ordered K0.5Na0.5TlO (space group Cm), substitutional Zn on the Tl site (ZnTl) (site 1 of 2), 1 of 12 replaced by WC (remark: doubtful) -> net μ_spin per cell 0.001 Bohr magnetons, largest single-site spin moment (m_max) 0.000 Bohr magnetons
wolframite-type NbO4Sc (space group P2/c), substitutional vanadium on the Sc site, 1 of 4 replaced by optPBE-vdW -> net μ_spin per cell 2 Bohr magnetons, largest single-site spin moment (m_max) 1.746 Bohr magnetons
BrH2I3Y2 (space group P3m1), neutral Y monovacancy (VY) (site 1 of 2), periodic cell with 32 atoms by TASK (remark: doubtful: the moment doesn't fit the electron count, so bands are partly filled on this k-mesh) -> net μ_spin per cell 2.535 Bohr magnetons, largest single-site spin moment (m_max) 0.204 Bohr magnetons
CuNi2O6Te (space group R3), substitutional Bi on the Cu site (BiCu), 1 of 4 replaced by r2SCAN -> net μ_spin per cell 2 Bohr magnetons, largest single-site spin moment (m_max) 1.654 Bohr magnetons
MgO4Y2 (space group Imma), neutral Mg monovacancy (VMg), periodic cell with 28 atoms by PBEsol+SOC -> net μ_spin per cell 2 Bohr magnetons, largest single-site spin moment (m_max) 0.379 Bohr magnetons, maximum absolute site-resolved orbital moment m_orb 0.001 Bohr magnetons
zircon-type O4SiZr, substitutional Ga on the Si site (GaSi), 1 of 6 replaced by PBEsol (remark: doubtful) -> net μ_spin per cell 0.498 Bohr magnetons, largest single-site spin moment (m_max) 0.046 Bohr magnetons
ordered Cd0.75Zn0.25S0.5Te0.5 (space group P3m1), neutral Cd monovacancy (VCd) (site 3 of 3), periodic cell with 32 atoms by AM05 (remark: doubtful) -> net μ_spin per cell 0.222 Bohr magnetons, largest single-site spin moment (m_max) 0.034 Bohr magnetons
KMg4Sb3 (space group P4/mmm), Cu substituting for Mg, 1 in 16 by HLE17 (remark: doubtful) -> net μ_spin per cell 0.250 Bohr magnetons, largest single-site spin moment (m_max) 0.049 Bohr magnetons
Ba6Ni5O15 (space group R32), substitutional Ga on the Ni site (GaNi) (site 2 of 3), 1 of 5 replaced by PBEsol -> net μ_spin per cell 1 Bohr magnetons, largest single-site spin moment (m_max) 0.287 Bohr magnetons
TlHgAsS3 (space group Cmce), Cd substituting for Tl, 25% Cd by LDA (remark: doubtful) -> net μ_spin per cell 0.058 Bohr magnetons, largest single-site spin moment (m_max) 0.011 Bohr magnetons
Cu4NaO12Te2Tl3 (space group C2/m), substitutional Ag on the Cu site (AgCu), 1 of 8 replaced by r2SCAN (remark: not the ground state; doubtful: the cells may be in different spin or electronic states, so their differences needn't come from the stated change) -> net μ_spin per cell 6 Bohr magnetons
KNbO3 (space group Pm), Hf substituting for K, 1 in 6 by mBEEF (remark: doubtful) -> net μ_spin per cell 0.948 Bohr magnetons
γ-InSe (space group R3m), substitutional Au on the In site (AuIn) (site 2 of 2), 25% Au doping by LDA -> net μ_spin per cell 0.053 Bohr magnetons, largest single-site spin moment (m_max) 0.025 Bohr magnetons
1T-SnSe2 (space group P-3m1), V substituting for Sn, 11.1% V by r2SCAN+D3(BJ) -> net μ_spin per cell 1.083 Bohr magnetons, largest single-site spin moment (m_max) 1.531 Bohr magnetons
tavorite-type FeHO5S (space group C2/c), neutral S monovacancy (VS), periodic cell with 32 atoms by LDA (remark: not the ground state; doubtful: the moment doesn't fit the electron count, so bands are partly filled on this k-mesh) -> net μ_spin per cell 17.58 Bohr magnetons, largest single-site spin moment (m_max) 3.733 Bohr magnetons
N12OP6Zn4 (space group I-43m), substitutional Ga on the Zn site (GaZn), 1 of 8 replaced by GAM -> net μ_spin per cell 0.999 Bohr magnetons, largest single-site spin moment (m_max) 0.346 Bohr magnetons
AlGaN3Sc (space group Cmc21), neutral interstitial Sc (Sc_{i}), periodic cell with 24 atoms by LDA (remark: doubtful) -> net μ_spin per cell 0.000 Bohr magnetons, largest single-site spin moment (m_max) 0.000 Bohr magnetons
SrPtH4 (space group Immm), neutral H vacancy, 36-atom cell by HSE12s (remark: doubtful) -> net μ_spin per cell 1 Bohr magnetons
Mg2O4Si (space group P-3m1), substitutional Co on the Mg site (CoMg) (site 2 of 2), 1 of 12 replaced by PBEsol+SOC -> net μ_spin per cell 2.998 Bohr magnetons, largest single-site spin moment (m_max) 2.544 Bohr magnetons, maximum absolute site-resolved orbital moment m_orb 0.211 Bohr magnetons
As3Ga7P3Sb (space group Imm2), substitutional Fe on the Ga site (FeGa) (site 7 of 7), 1 of 14 replaced by r2SCAN+rVV10 (remark: doubtful: the moment doesn't fit the electron count, so bands are partly filled on this k-mesh) -> net μ_spin per cell 4.874 Bohr magnetons, largest single-site spin moment (m_max) 3.572 Bohr magnetons
YUO4 (space group I41/amd), neutral Li interstitial, 24-atom cell by PBEsol -> net μ_spin per cell 5 Bohr magnetons, largest single-site spin moment (m_max) 1.167 Bohr magnetons
Ag5F8In (space group I-4), neutral Ag monovacancy (VAg) (4-fold site), periodic cell with 28 atoms by r2SCAN (remark: doubtful) -> net μ_spin per cell 1 Bohr magnetons, largest single-site spin moment (m_max) 0.514 Bohr magnetons
Na2CaGeBr6 (space group R3), Te substituting for Br (site 1 of 2), 1 in 18 by r2SCAN -> net μ_spin per cell 1 Bohr magnetons, largest single-site spin moment (m_max) 0.533 Bohr magnetons
wolframite-type ScTaO4 (space group P2/c), Mo substituting for Ta, 1 in 4 by PBEsol -> net μ_spin per cell 1 Bohr magnetons
ordered In0.75Ga0.25P (space group Pm), substitutional Ru on the Ga site (RuGa), 1 of 4 replaced by PBEsol (remark: doubtful) -> net μ_spin per cell 0.334 Bohr magnetons, largest single-site spin moment (m_max) 0.103 Bohr magnetons
Mn2PtGe (space group P4/mmm), Zn substituting for Ge, 1 in 8 by PBEsol (remark: doubtful) -> net μ_spin per cell 40.95 Bohr magnetons
In2MnO8Te (space group Cmmm), substitutional Pb on the In site (PbIn), 1 of 4 replaced by optB86b-vdW+U -> net μ_spin per cell 6.926 Bohr magnetons, largest single-site spin moment (m_max) 3.500 Bohr magnetons
ordered Cd0.2Hg0.4Zn0.4Te (space group P1), substitutional Sn on the Zn site (SnZn) (site 2 of 2), 1 of 6 replaced by TM -> net μ_spin per cell 0.001 Bohr magnetons, largest single-site spin moment (m_max) 0.000 Bohr magnetons
wurtzite ZnS (space group P63mc), Cr substituting for Zn, 12.5% Cr by PBEsol -> net μ_spin per cell 4 Bohr magnetons, largest single-site spin moment (m_max) 3.271 Bohr magnetons
Ba2In2O5 (space group C2/m), substitutional Pb on the In site (PbIn), 1 of 8 replaced by PBEsol (remark: doubtful: the moment doesn't fit the electron count, so bands are partly filled on this k-mesh) -> net μ_spin per cell 0.889 Bohr magnetons, largest single-site spin moment (m_max) 0.187 Bohr magnetons
InGa2P3 (space group P2), neutral P vacancy (next to 3 Ga and 1 In), 24-atom cell by LDA (remark: doubtful) -> net μ_spin per cell 0.130 Bohr magnetons, largest single-site spin moment (m_max) 0.032 Bohr magnetons
CsNbO8P2 (space group C2/m), neutral H interstitial (H_{i}), periodic cell with 36 atoms by LDA+U (remark: doubtful) -> net μ_spin per cell 0.003 Bohr magnetons, largest single-site spin moment (m_max) 0.001 Bohr magnetons